Calculated properties

When dissociative electron ionisation of isolated Y(NCO)3 (products: Y(NCO)2, NCO⁺, 2 e⁻) is calculated with r²SCAN-D4//ωB97X-D3(BJ) (remark: not checked against measurements), the 0 K thermochemical limit for the reaction is 16.91 eV.
When electron-impact dissociative attachment of WCl2Br3 gas forming WClBr3 and Cl⁻ is calculated with CCSD(T)//ωB97X-D3(BJ) (remark: not checked against measurements; some of this molecule's thresholds have a large triples correction), the 0 K thermochemical limit for the reaction is -0.87 eV.
When the gas-phase ion-pair formation e⁻ + BCl2(hmds) → BCl2⁻ + hmds⁺ (rearranged) + e⁻ (hmds: bis(trimethylsilyl)amido) is calculated with ωB97M-V//ωB97X-D3(BJ) (remark: not checked against measurements), the 0 K thermochemical limit for the reaction is 9.86 eV.
We ran PBE0-D3(BJ)//ωB97X-D3(BJ) on the gas-phase dissociative ionization e⁻ + Hf(CF3)(NMe2)3 → Hf(CF3)(NMe2)2⁺ (rearranged) + NMe2 + 2 e⁻ (remark: not checked against measurements) and found that its 0 K thermochemical limit for the reaction is 8.35 eV.
We ran ωB97M-V//ωB97X-D3(BJ) on the gas-phase dissociative ionization e⁻ + Ni(CO)2(NCMe) → Ni(CO)2⁺ + MeCN + 2 e⁻ (NCMe: acetonitrile) (remark: not checked against measurements; unsure, as CCSD(T) disagrees) and found that its 0 K thermochemical limit for the reaction is 8.17 eV.
We ran CCSD(T)//ωB97X-D3(BJ) on the gas-phase reaction Sn(allyl)Cl3 + e⁻ → allyl⁺ + SnCl3 + 2 e⁻ (remark: not checked against measurements) and found that its 0 K thermochemical limit for the reaction is 10.43 eV.
We ran B2GP-PLYP-D3(BJ)//ωB97X-D3(BJ) on the gas-phase ion-pair formation e⁻ + Ti(SiH3)(NMe2)3 → Ti(NMe2)3⁺ + SiH3⁻ + e⁻ (remark: not checked against measurements) and found that its 0 K thermochemical limit for the reaction is 6.77 eV.
When the gas-phase ion-pair formation e⁻ + SiEt(NMe2)2 → Si(NMe2)2⁺ + C2H5⁻ + e⁻ is calculated with CCSD(T)//ωB97X-D3(BJ) (remark: not checked against measurements), the 0 K thermochemical limit for the reaction is 9.31 eV.
We ran r²SCAN-D4//ωB97X-D3(BJ) on the gas-phase dissociative ionization e⁻ + SeMe(tBu) → SeMe⁺ + tBu + 2 e⁻ (remark: not checked against measurements) and found that its 0 K thermochemical limit for the reaction is 11.02 eV.
We ran CCSD(T)//ωB97X-D3(BJ) on the gas-phase dissociative ionization e⁻ + Sb(SiMe3)Cl2 → Sb(SiMe3)Cl + Cl⁺ + 2 e⁻ (remark: not checked against measurements) and found that its 0 K thermochemical limit for the reaction is 16.22 eV.
We ran ωB97M-V//ωB97X-D3(BJ) on the gas-phase dissociative electron attachment e⁻ + Zr(NHMe)(NMe2)3 → Zr(NMe2)3 + NHMe⁻ (remark: not checked against measurements) and found that its 0 K thermochemical limit for the reaction is 3.61 eV.
We ran PBE0-D3(BJ)//ωB97X-D3(BJ) on the electron-impact appearance of AsCl2⁺ from gaseous AsCl2(hmds), with neutral hmds and 2 e⁻ as co-products (hmds: bis(trimethylsilyl)amido) (remark: not checked against measurements) and found that its 0 K thermochemical limit for the reaction is 11.79 eV.
We ran r²SCAN-D4//ωB97X-D3(BJ) on the gas-phase dissociative ionization e⁻ + CoCp(thf) → Co(thf)⁺ + Cp + 2 e⁻ (thf: tetrahydrofuran) (remark: not checked against measurements) and found that its 0 K thermochemical limit for the reaction is 9.40 eV.
We ran PBE0-D3(BJ)//ωB97X-D3(BJ) on the gas-phase ion-pair formation e⁻ + Fe(cod) → Fe⁻ + cod⁺ + e⁻ (cod: 1,5-cyclooctadiene) (remark: not checked against measurements) and found that its 0 K thermochemical limit for the reaction is 9.19 eV.
We ran PBE0-D3(BJ)//ωB97X-D3(BJ) on the gas-phase dissociative ionization e⁻ + MoO2H(iPr-amd) → MoO2H⁺ (rearranged) + iPr-amd + 2 e⁻ (iPr-amd: N,N'-diisopropylacetamidinato) (remark: not checked against measurements) and found that its 0 K thermochemical limit for the reaction is 12.53 eV.
We ran ωB97M-V//ωB97X-D3(BJ) on the gas-phase ion-pair formation e⁻ + LaH(OiPr)2 → LaH(OiPr)⁺ + OiPr⁻ + e⁻ (remark: not checked against measurements) and found that its 0 K thermochemical limit for the reaction is 8.19 eV.
We ran PBE0-D3(BJ)//ωB97X-D3(BJ) on the gas-phase dissociative ionization e⁻ + NiH(iPr-amd) → NiH⁺ + iPr-amd + 2 e⁻ (iPr-amd: N,N'-diisopropylacetamidinato) (remark: not checked against measurements) and found that its 0 K thermochemical limit for the reaction is 11.51 eV.
When the gas-phase DI process e⁻ + HfCl4(PH3) → 2e⁻ + HfCl4⁺ + PH3 is calculated with CCSD(T)//ωB97X-D3(BJ) (remark: not checked against measurements), the 0 K thermochemical limit for the reaction is 11.90 eV.
We ran CCSD(T)//ωB97X-D3(BJ) on the gas-phase ion-pair formation e⁻ + TaCl2Br3 → TaCl2Br2⁺ + Br⁻ + e⁻ (remark: not checked against measurements) and found that its 0 K thermochemical limit for the reaction is 6.59 eV.
When the gas-phase dissociative electron attachment e⁻ + MoO2(OiPr) → MoO2 + OiPr⁻ is calculated with CCSD(T)//ωB97X-D3(BJ) (remark: not checked against measurements; some of this molecule's thresholds have a large triples correction), the 0 K thermochemical limit for the reaction is 2.88 eV.
When the gas-phase DI process e⁻ + Cr(C2H4)(CO)5 → 2e⁻ + Cr(CO)5⁺ + C2H4 is calculated with B2GP-PLYP-D3(BJ)//ωB97X-D3(BJ) (remark: not checked against measurements; the double hybrid and the other functionals disagree; a ground state's spin is unsure), the 0 K thermochemical limit for the reaction is 10.23 eV.
When the gas-phase ion-pair formation e⁻ + SbH(tBu)2 → SbH(tBu)⁻ + tBu⁺ + e⁻ is calculated with r²SCAN-D4//ωB97X-D3(BJ) (remark: not checked against measurements), the 0 K thermochemical limit for the reaction is 7.33 eV.
When the gas-phase dissociative ionization e⁻ + ZnCl2(SMe2) → ZnCl(SMe2)⁺ + Cl + 2 e⁻ is calculated with CCSD(T)//ωB97X-D3(BJ) (remark: not checked against measurements), the 0 K thermochemical limit for the reaction is 10.56 eV.
We ran B2GP-PLYP-D3(BJ)//ωB97X-D3(BJ) on the gas-phase dissociative ionization e⁻ + FeCpEt(CO)2 → FeCp(CO)2⁺ + C2H5 + 2 e⁻ (remark: not checked against measurements) and found that its 0 K thermochemical limit for the reaction is 9.54 eV.
When the gas-phase dissociative ionization e⁻ + LaCp2(SH) → LaCp2 + SH⁺ + 2 e⁻ is calculated with ωB97M-V//ωB97X-D3(BJ) (remark: not checked against measurements), the 0 K thermochemical limit for the reaction is 14.53 eV.
We ran r²SCAN-D4//ωB97X-D3(BJ) on the gas-phase DEA channel Mo(CO)5(py) + e⁻ → Mo(CO)5⁻ + py (py: pyridine) (remark: not checked against measurements) and found that its 0 K thermochemical limit for the reaction is -0.70 eV.
We ran ωB97M-V//ωB97X-D3(BJ) on the gas-phase dissociative ionization e⁻ + SiCl3(iPr-amd) → SiCl2(iPr-amd)⁺ + Cl + 2 e⁻ (iPr-amd: N,N'-diisopropylacetamidinato) (remark: not checked against measurements) and found that its 0 K thermochemical limit for the reaction is 9.08 eV.
We ran B2GP-PLYP-D3(BJ)//ωB97X-D3(BJ) on the gas-phase dissociative ionization e⁻ + CoCp(PMe3) → CoCp⁺ + PMe3 + 2 e⁻ (remark: not checked against measurements) and found that its 0 K thermochemical limit for the reaction is 9.21 eV.
When the gas-phase dissociative electron attachment e⁻ + GeCl2(OiPr) → GeCl2 + OiPr⁻ is calculated with CCSD(T)//ωB97X-D3(BJ) (remark: not checked against measurements), the 0 K thermochemical limit for the reaction is 0.05 eV.
We ran r²SCAN-D4//ωB97X-D3(BJ) on the gas-phase dissociative electron attachment e⁻ + Ni(vtms)(CO)3 → Ni(vtms)(CO)2⁻ + CO (vtms: vinyltrimethylsilane) (remark: not checked against measurements; the double hybrid and the other functionals disagree) and found that its 0 K thermochemical limit for the reaction is 0.17 eV.
We ran B2GP-PLYP-D3(BJ)//ωB97X-D3(BJ) on the gas-phase dissociative electron attachment e⁻ + NbO(OH)(OiPr)2 → NbO(OiPr)2 + OH⁻ (remark: not checked against measurements) and found that its 0 K thermochemical limit for the reaction is 3.42 eV.
We ran r²SCAN-D4//ωB97X-D3(BJ) on the gas-phase dissociative ionization e⁻ + Ge(OH)(iPr-amd) → Ge(OH) + iPr-amd⁺ (rearranged) + 2 e⁻ (iPr-amd: N,N'-diisopropylacetamidinato) (remark: not checked against measurements) and found that its 0 K thermochemical limit for the reaction is 9.29 eV.